* orthorhombic ordered RaTe0.75Se0.25 [Cmmm]: r²SCAN+rVV10 calculated band gap 2.16 eV
* Ru2NbSi [P4/mmm]: r2SCAN shear modulus 107 GPa, Young's modulus 283 GPa, Poisson ratio 0.32, density 9.59 g/cm³, hydrostatic bulk modulus 267 GPa, universal anisotropy index 0.08
* monoclinic C15H14N2O3 [Cc]: r²SCAN+rVV10 volume 9.1 Å³ per atom
* monoclinic As4Rh4Ti3 [Pm]: r2SCAN energy of formation -0.81 eV per atom
* monoclinic Au2Ba8PtRh [P2/m]: r2SCAN resistivity times mean free path along worst axis 59.4 ×10⁻¹⁶ Ω m²
* tetragonal AgGa2Pt3 [P4/mmm]: r2SCAN electrons per atom (filled shells, Pt 5d) 9.0, band centre from the Fermi level (filled shells, Pt 5d) -3.84 eV, electrons per atom (filled shells, Ag 4d) 9.8, band centre from the Fermi level (filled shells, Ag 4d) -4.48 eV, electrons per atom (filled shells, Ga 4s) 1.0, band centre from the Fermi level (filled shells, Ga 4s) -8.42 eV
* monoclinic Cu2Ga3Mg2 [C2/m]: r2SCAN states at the Fermi level per eV per atom of its element (Cu 3d) 0.071, states at the Fermi level per eV per atom of its element (Ga 4s) 0.064, states at the Fermi level per eV per atom of its element (Ga 4p) 0.30
* tetragonal MnRu4Ti3 [P4/mmm]: r2SCAN mean Bader charge (Ti) 1.45 e, mean Bader charge (Mn) 0.66 e, mean Bader charge (Ru) -1.25 e
* monoclinic K2O6PV [P2_1/c]: r2SCAN mean electron mass 44.00 electron masses
* hexagonal GaGe11Mn12Sc2 [P-6m2]: r2SCAN electrons per atom (filled shells, Ga 4p) 2.2, band centre from the Fermi level (filled shells, Ga 4p) -3.68 eV, electrons per atom (filled shells, Ge 4s) 1.4, band centre from the Fermi level (filled shells, Ge 4s) -8.90 eV, electrons per atom (filled shells, Ge 4p) 3.0, band centre from the Fermi level (filled shells, Ge 4p) -3.49 eV
* orthorhombic Fe2GeRu [Pmmm]: r2SCAN interband ε2 (0.5 eV) 33, interband ε2 (0.75 eV) 35, interband ε2 (1 eV) 44, interband ε2 (1.25 eV) 35, interband ε2 (1.5 eV) 32, interband ε2 (2 eV) 26
* ZrTa2N4 [Cmcm]: r2SCAN plasma frequency 3.42 eV, rms Fermi velocity 3.29 ×10⁵ m/s, resistivity times mean free path 16.8 ×10⁻¹⁶ Ω m², lowest plasma frequency 2.54 eV, highest plasma frequency 4.17 eV, resistivity times mean free path along best axis 13.6 ×10⁻¹⁶ Ω m²